Computed values

- Ru [P63/mmc], cleavage through a sheet of W on Ru sites in the (0001) plane, 3.95 W per nm² or 1 per 4 primitive cells of the plane, neutral cell, cut between atomic planes 2.13 Å apart: DFT-r2SCAN (remark: not checked against measurements) change in work of separation per W solute atom vs. the undoped crystal, without surface relaxation 0.22 eV, ideal cleavage strength (rigid separation) 40.6 GPa, peak traction change Δσ_max/σ_max,0 relative to the pure crystal 2.6 %
- near-interface V_Al, SiO2 on the polar faces of Al0.25Ga0.75N, 5.8 Å from interface 1 toward the Al0.25Ga0.75N bulk, metal-polar (0001) Al0.25Ga0.75N/SiO2 boundary, bonds to 4 N: HISS (remark: one site in one model; the defect moves or rebonds away from this site; not converged with the cell's size; an unsure charge correction; the same calculation in HSE06 missed its lab check) effective U for charge state +3 0.94 eV
- amorphous phase of In-Ga-Zn-O with 3:1:1 cation stoichiometry, O atom (bonded to 3 In and 1 Ga; to 3 In and 1 Zn without the defect; 2.94 Å from the defect) at interstitial H (charge -1; as a hydroxyl; nearest metals In at 2.3 Å, Zn at 2.3 Å, Zn at 2.6 Å, In at 2.7 Å and In at 2.8 Å): LAK on r²SCAN geometries (remark: such values missed their lab check; a learned potential made the glass; it may ionize in a larger cell; metals trap two of the electrons, and in HSE06 such forms are almost never as stable as charge +1) nuclear quadrupole coupling constant C_Q of ¹⁷O -2.96 MHz
- gaseous SnF4, name: tin tetrafluoride: binary-encounter-Bethe (BEB) theory on G0W0 levels//ωB97X-D3(BJ) (remark: not checked against measurements) total electron-impact ionization cross section at 500 eV 4.49 Å², total electron-impact ionization cross section at 1000 eV 2.86 Å²
- HfO2/Si(001) stack, Si atom (bonded to 1 B at 2.08 Å and 3 Si at 2.32 to 2.37 Å; bonded to the added B; 1.9 Å into the Si from the interface) at a Si dangling bond (backed by two Si and one O) with B in place of the Si (charge 0; 0.9 Å into the Si from the interface) in a stack: PBEsol ΔSCF on HSE06 geometries (remark: atoms' shifts narrowly missed their lab check; one small model of the interface; the frozen core made Si's shifts 12% too large in test molecules) ΔE_B(Si 2p) relative to the same atom in the defect-free system -0.04 eV, initial-state Si 2p binding energy shift relative to the same atom in the defect-free structure -0.05 eV, final-state component of the Si 2p CLS vs. the same atom in the defect-free cell 0.01 eV
- SiO2 on InGaZnO4 (both amorphous, model 2), Si atom (bonded to 4 O at 1.60 to 1.64 Å; 3.4 Å from the defect's centre; 1.2 Å into the amorphous SiO2 from the interface) at an O vacancy (charge 0; 2.9 Å into the amorphous SiO2 from the interface) in a stack: DFT-HSE06 (remark: one small model of the interface; includes a wider rearrangement of the stack; atoms move off their sites; the carrier is trapped on other atoms nearby) net charge on Si from ground-state IAO population analysis 1.80 e
- gaseous W(CO)4(SMe2), name: tetracarbonyl(dimethyl sulfide)tungsten: G0W0@ωB97X-D3(BJ)//ωB97X-D3(BJ) (remark: not checked against measurements) negative of the energy of occupied level 1 relative to vacuum, counted from the highest, degenerate levels grouped 7.2 eV, negative of the energy of occupied level 2 relative to vacuum, counted from the highest, degenerate levels grouped 7.5 eV, negative of the energy of occupied level 3 relative to vacuum, counted from the highest, degenerate levels grouped 7.6 eV, negative of the energy of occupied level 4 relative to vacuum, counted from the highest, degenerate levels grouped 10.5 eV, negative of the energy of occupied level 5 relative to vacuum, counted from the highest, degenerate levels grouped 12.9 eV, negative of the energy of occupied level 6 relative to vacuum, counted from the highest, degenerate levels grouped 13.3 eV
- the reaction Rh(CH2CHCHCH2)* + O* → Rh* + CH2CHCH(CH2)O* on Rh(100): r²SCAN+rVV10//rev-vdW-DF2 (remark: this method puts whole depositions too far uphill) ΔE_rxn (species adsorbed separately) 0.70 eV
- amorphous ternary oxide containing indium and gallium in a mole ratio of 1 to 1, O atom (bonded to 3 In and 1 Ga; 3.34 Å from the defect) at an O vacancy holding one H (charge +1; as H on metal; the missing O was bonded to 3 In and 1 Ga; nearest metals In at 2.0 Å, In at 2.1 Å, Ga at 2.4 Å, In at 2.6 Å and In at 3.8 Å): LAK on r²SCAN geometries (remark: such values missed their lab check; a learned potential made the glass; the sign means little, as η is near 1) nuclear quadrupole coupling constant C_Q of ¹⁷O -2.26 MHz
- zinc-blende gallium antimonide [F-43m], Ti_Ga defect, total spin moment of 1 μB in the 0 charge state and 2 μB in the -1 charge state: DD-r²SCAN (remark: from an extrapolated curve; such barriers missed their lab check, and real ones can be far lower) classical activation energy for hole capture at charge -1, from the CC diagram 0.93 eV
- bare β-Si3N4(10-10), C atom (in CH3; bonded to 3 H, and to Si of the surface; one of 2 alike) of reacted GaMe3 (split into CH3Ga (on N) and 2 × CH3 (on Si)), coverage 0.76 per nm²: r²SCAN ΔSCF on r²SCAN+rVV10 geometries (remark: its lab check passed, but had no case like this; other products may be lower) C 1s binding energy (referenced to the vacuum level of the adsorbate-free surface, calibrated to one measured line) 290.22 eV
- amorphous In-Zn oxide (In:Zn = 2:1), O atom (bonded to 2 In and 2 Zn; 2.78 Å from the defect) at an O vacancy holding one H (charge +1; as H on metal; the missing O was bonded to 4 In and 1 Zn; nearest metals Zn at 2.1 Å, In at 2.3 Å, In at 2.3 Å, In at 2.5 Å and In at 2.7 Å): HSE06 on r²SCAN geometries (remark: such values missed their lab check; a learned potential made the glass) nuclear quadrupole coupling constant C_Q of ¹⁷O 2.35 MHz
- BAs (F-43m) at 6.25% Ge occupancy of the As site (2.3×10²¹ Ge atoms per cm³), neutral dopants arranged periodically, fixed undoped r2SCAN cell, without spin-orbit interaction: LAK on r²SCAN geometries (remark: not checked against measurements) hole–dopant coupling strength (RMS matrix element × cell volume, Δk = 0.93 Å⁻¹, 0.52 eV from the VBM) 78 eV Å³
- dissociation of adsorbed SiHCl3 into SiHCl2* and Cl* on Si-terminated NiSi2(111) bearing 7.8 CO per nm², surface cell area 1.15 nm²: harmonic transition-state theory on optB88-vdW//rev-vdW-DF2 (remark: the same calculation in rev-vdW-DF2 missed its lab check on clean surfaces' barriers; the layer has a lower arrangement that the search missed; the surface itself rearranges; counts from the reactant's rearranged layer; the top may be too high, as its layer is in a higher form than the reactant's; the layer is metastable; the barrier may be too low, as DFT didn't follow the whole path) log10(reaction probability per collision from the gas) at 300 °C, site blocking by the layer ignored -18.8
- amorphous Ga-Zn oxide (Ga:Zn = 5:1), Zn atom (bonded to 4 O; 3.73 Å from the defect) at an O vacancy (charge +2; the missing O was bonded to 3 Ga and 1 Zn; nearest metals Ga at 1.9 Å, Ga at 2.3 Å, Zn at 2.5 Å, Ga at 2.8 Å and Ga at 3.0 Å): LAK on r²SCAN geometries (remark: such values missed their lab check; a learned potential made the glass; includes a lasting rearrangement of the glass; the sign means little, as η is near 1) ⁶⁷Zn quadrupolar coupling constant C_Q 11.1 MHz
- α-cristobalite SiO2(101) with 4.9 single silanols per nm², reaction O-BH2* + NH3 → O-BH(NH2)* + H2 (co-reactant's ligand exchange; following O-H* + BH3 → O-BH2* + H2; the grafted B is bonded to one O of the surface), 1.63 nm² cell: RPBE//r²SCAN+rVV10 (remark: r2SCAN+rVV10 missed its lab check on barriers) E_act (adsorbed reactants → TS) 1.16 eV, E(TS) − E(separated reactants) 0.27 eV, reverse barrier height measured from the adsorbed product state 1.35 eV